PBEsol gives an yttrium-on-vanadium substitution (Y<sub>V</sub>) in LuVO<sub>4</sub> in C2/c (site fraction 1/4) a calculated gap between the highest occupied and lowest unoccupied levels of 0.000 eV.

HSE06 predicts that Mn substituting for Si in hexagonal WSi2 in P6222 (1 in 18) (remark: doubtful: the cell isn't fully relaxed) has a calculated gap between the highest occupied and lowest unoccupied levels of 0.000 eV, a total magnetization of the cell of 4 Bohr magnetons and a maximum spin magnetic moment on a single atom of 3.927 Bohr magnetons.

PBEsol predicts that a neutral O vacancy (site 1 of 5) in Y3VO7 in C2221 (44-atom cell) has a calculated gap between the highest occupied and lowest unoccupied levels of 0.000 eV.

HSE06 gives MgCu2SnSe4 in I-42m a calculated gap between the highest occupied and lowest unoccupied levels of 0.973 eV.

LDA gives GaAl7As4Sb4 in R3 a calculated gap between the highest occupied and lowest unoccupied levels of 0.039 eV.

r2SCAN predicts that N substituting for C (next to 4 Si) in Ge7Si7C2 in P1 (1 in 4) has a calculated gap between the highest occupied and lowest unoccupied levels of 0.000 eV.

mBEEF predicts that Hf<sub>4</sub>S<sub>7</sub>Te in Pm has a calculated gap between the highest occupied and lowest unoccupied levels of 0.000 eV.

PBEsol gives an antimony-on-sulfur substitution (Sb<sub>S</sub>) (site 2 of 3) in wurtzite-stannite Cu<sub>2</sub>MnSiS<sub>4</sub> (site fraction 1/16) a calculated gap between the highest occupied and lowest unoccupied levels of 0.000 eV.